compound & symmetry & method & result \\
\hline
ZrTi$_5$ & P$\bar{6}$2m & r2SCAN & ε$_2$ at 0.5 eV excluding the intraband (Drude) term 48; ε$_2$ at 0.75 eV excluding the intraband (Drude) term 47; ε$_2$ at 1 eV excluding the intraband (Drude) term 46; ε$_2$ at 1.25 eV excluding the intraband (Drude) term 40; ε$_2$ at 1.5 eV excluding the intraband (Drude) term 35; ε$_2$ at 2 eV excluding the intraband (Drude) term 30 \\
La$_3$Cu$_2$Si$_4$ & C2/m & r2SCAN & per-atom electron population of the occupied Si(3p) states 3.0; silicon 3p band centre (filled states only, Fermi level at zero) -2.70 eV \\
Cs3NaPt2(CN)8·3H2O & C2/c & HSE06 & calculated electronic band gap 3.2 eV \\
MnFeGe & P$\bar{6}$2m & r2SCAN & real part of the dielectric constant at a wavelength of 633 nm 1.3; ε″(633 nm) 26 \\